sublimation 1/2 Al2(C7H17N2)2H4(s) → AlC7H19N2(g) (C7H17N2 has SMILES CN(C)CC(C)(C)C[NH-]), hypothetical molecular crystal, P21/c, primitive cell containing 2 f.u., structure prototype: the Ga analog
functional: r2SCAN-D4//rev-vdW-DF2
remark: the same calculation in rev-vdW-DF2 missed its lab check on differences between like compounds
static sublimation energy (no vibrations): 111.7 kJ/mol
sublimation enthalpy at 298 K (estimated as the static energy minus 2RT): 106.8 kJ/mol